DFT results

| compound | space group | case | functional | BEEF-vdW-computed energy of adsorption for COOH [eV] | ΔE(*COOH) − ΔE(*HCOO) from DFT with BEEF-vdW [eV] | BEEF-vdW-computed energy of adsorption for HCOO [eV] |
|---|---|---|---|---|---|---|
| SnIn3Au8 (10-1) | #8 | - | BEEF-vdW, on RPBE's structures | -0.18 | 1.05 | -1.22 |
| Cu4Ni5 (301) | #139 | - | BEEF-vdW, on RPBE's structures | -0.84 | 0.46 | -1.30 |
| InMgLi2 (110) | #225 | - | BEEF-vdW, on RPBE's structures | -1.24 | 1.70 | -2.95 |
| LaCu | Pnma | (101) surface | BEEF-vdW, on RPBE's structures | -1.96 | 1.59 | -3.55 |